First-principles data

Compound & Space group & Case & Functional & Remark & ω$_{max}$(Γ) [cm⁻¹] & experiment \\
\hline
monoclinic Nb$_{2}$Ba$_{2}$O$_{7}$ & C2/m & +3% [010] uniaxial strain & r2SCAN+D3(BJ) & without LO-TO splitting & 895 & - \\
beta-strontium cyanamide & - & - & r2SCAN & without LO-TO splitting & 2071 & - \\
C2BiO3 & C2/m & - & rVV10 & without LO-TO splitting & 1735 & - \\
polar orthorhombic hafnium oxide & Pca2$_{1}$ & - & PBEsol & without LO-TO splitting & 726 & HfO2 (monoclinic, P21/c): highest zone-centre phonon = 774 cm⁻¹ (highest Raman-active mode, Raman spectroscopy) \\
tetragonal AlScBa & P4/nmm & - & HISS & without LO-TO splitting & 244 & - \\
tetragonal SnMoW & I4/mmm & biaxially strained by +0.5% in the (001) plane & CHGNet 0.3.0 (machine-learned potential) & without LO-TO splitting & 179 & - \\
Zr2MoPd & P4/mmm & - & HSE06 & without LO-TO splitting & 233 & - \\
trigonal tin(II) iodide & P3m1 & - & rVV10 & without LO-TO splitting & 143 & - \\